| Crystal | Space group | System | Functional | Calculated direct band gap [eV] |
|---|---|---|---|---|
| CSe$_2$ (carbon diselenide) | P4$_2$/mnm | - | HSE06+D3 | 3.266 |
| C$_5$RuSe$_5$ | C2/c | at 4 GPa | M08-SO | 3.626 |